Computed values

With r²SCAN+rVV10, we obtain for acetone adsorbed on Ru(0001), with a quarter layer of O in hcp hollows (2×2) (adsorbed without dissociation, 0.99/nm²) a d$_{min}$(O_ads-Ru_surf) of 2.11 Å, a largest adsorption-induced change in C-O bond length of 0.023 Å and a largest change in C–C bond distance upon adsorption of -0.021 Å.